crystal & space group & theory & CBM effective mass [m_0] \\
\hline
trigonal IPZr & P3m1 & AM05 & 0.67 \\
In5GaP6 & P31m & DFT (PBE) & 0.05 \\
orthorhombic GeO$_{8}$SnTi$_{2}$ & Pmmm & DFT (PBEsol) & 0.52 \\
monoclinic Cd$_{2}$HgMg$_{2}$SSe$_{4}$ & Pm & DFT (r2SCAN) & 0.12 \\